Computed values

GGA-PBEsol predicts that Ba2AuAs (space group R-3m) has a volume per atom of 36.0 Å3/atom.